## corundum (alumina), complex formed by hydrogen in an interstitial position and the oxygen self-interstitial, charge state +1, C1 symmetry
RPBE at r2SCAN's lattice results
smallest bond length r(H–O) at the defect centre (80-site cell, one-point Brillouin-zone sampling): 1.070 angstrom
H···O separation between the defect's hydrogen atom and the nearest acceptor it points towards in the 80-site cell with a single k-point: 1.319 angstrom
bond length r(O–H) (2nd shortest at the defect centre, 80-site simulation cell, one k-point): 1.319 angstrom